ZrSnS4 [Cmmm] by DFT (PBEsol) -> lowest optical phonon at the zone centre (negative if imaginary) -61.00 cm⁻¹